DFT results

Li4SrAs2 (space group R-3m), Si substituting for As, 1 in 14 / DFT (r2SCAN) / substitution energy 3.09 eV
Sc2GeTe (space group R-3m), antimony on the tellurium site (Sb_Te), site fraction 1/7 / PET-OMAD-S (machine-learned potential) / substitution energy 1.16 eV